According to r2SCAN+rVV10, PbMgS<sub>2</sub> in R3m has a harmonic average of the effective mass of holes over crystal directions of 0.734 mₑ.

At the revPBE level, YNaGe<sub>2</sub>O<sub>6</sub> in P4/mmm (at 8 GPa) shows a harmonic average of the effective mass of holes over crystal directions of 1.727 mₑ.

According to LDA, B3Sb2As in Imm2 (-1.5% biaxial strain in the (001) plane) has a harmonic average of the effective mass of holes over crystal directions of 0.228 mₑ, a strain energy per atom of 5.910 meV per atom and an average of the two in-plane principal stresses (tension taken as positive) of -4.043 GPa.

According to PBEsol, ZrHf<sub>2</sub>SiO<sub>8</sub> in Cmmm (on the lattice of Hf2ZrTiO8) has a harmonic average of the effective mass of holes over crystal directions of 2.355 mₑ.

According to GFN1-xTB (tight binding), TiO2-II in Pbcn (+2% uniaxial strain along [010]) has a harmonic average of the effective mass of holes over crystal directions of 1.105 mₑ, a strain energy per atom of 1.768 meV per atom and a uniaxial stress (+ tensile, − compressive) of 3.136 GPa. Experimentally, unstrained TiO2 (anatase, I41/amd) has a hole mass of 0.8 m_e.

According to r2SCAN, GaIn<sub>2</sub>AlAs<sub>4</sub> in P-42m (+0.8% uniaxial strain along [001]) has a harmonic average of the effective mass of holes over crystal directions of 0.117 mₑ, a strain energy per atom of 0.333 meV per atom and a uniaxial stress (+ tensile, − compressive) of 0.542 GPa.

According to LDA, B<sub>3</sub>NPAs in P3m1 has a harmonic average of the effective mass of holes over crystal directions of 0.286 mₑ.

According to PBE, GeSi<sub>5</sub> in Pmma (at 1.5 GPa) has a harmonic average of the effective mass of holes over crystal directions of 0.199 mₑ.

According to PBE, Mg3CdZn2O6 in Cm (-2% biaxial strain in the (001) plane) (remark: doubtful) has a harmonic average of the effective mass of holes over crystal directions of 1.003 mₑ.

At the PBE level, In<sub>3</sub>GaSc<sub>2</sub>N<sub>6</sub> in Cm (-3% biaxial strain in the (100) plane) (remark: doubtful) shows a harmonic average of the effective mass of holes over crystal directions of 0.482 mₑ.

According to PBE, Hf<sub>3</sub>GeO<sub>8</sub> in Pmm2 (remark: doubtful) has a harmonic average of the effective mass of holes over crystal directions of 2.262 mₑ.

According to AM05, Ti<sub>2</sub>Ba<sub>3</sub>O<sub>7</sub> in Fmm2 (remark: doubtful) has a harmonic average of the effective mass of holes over crystal directions of 1.361 mₑ.

According to PBE, MgGeN2 in P3m1 (remark: doubtful: the gap is so narrow that the bands may be inverted) has a harmonic average of the effective mass of holes over crystal directions of 0.411 mₑ.

According to TPSS, Ba2ZrSi2O8 in P4bm (+3% biaxial strain in the (001) plane) has a harmonic average of the effective mass of holes over crystal directions of 2.937 mₑ.

At the r2SCAN+rVV10 level, TaLaPb<sub>2</sub>O<sub>6</sub> in Pmm2 (remark: doubtful) shows a harmonic average of the effective mass of holes over crystal directions of 1.164 mₑ.

According to r2SCAN, K2NiF4-type ZrSr<sub>2</sub>O<sub>4</sub> (+2.4% biaxial strain in the (001) plane) has a harmonic average of the effective mass of holes over crystal directions of 1.559 mₑ, a strain energy per atom of 13.13 meV per atom and an average of the two in-plane principal stresses (tension taken as positive) of 5.572 GPa.